CoPd (P-3m1), (10-10) surface, 9.1 Å film
functional: PBEsol
work function φ: 4.86 eV

Ta4Ir (I4/m), (100) surface, 10.7 Å film
functional: PBEsol
density of states within about 0.2 eV of the Fermi energy: 0.933 states/eV per atom